The band of the symmetric Si-N stretch of NH bonded to two Si (mixed with the symmetric Si-C stretch of CH3 bonded to Si; rock of CH3 bonded to Si; one mode per cell) at the reacting site after the step N-H* + SiMe2(NMe2)2 → N-SiMe2(NMe2)* + HNMe2 on β-phase Si₃N₄ (0001) surface with areal densities of 6.0 NH₂/nm² and 6.0 NH/nm² (cell area 1.5 nm²) was studied in r2SCAN+rVV10 (remark: the product may have lower forms; less sure, as it couples to atoms that were held), where its share of the named motion in the band equals 31 %.